DFT results

Zr5CoSb3 (P63/mcm), (0001) surface | DFT-r2SCAN | work function 3.34 eV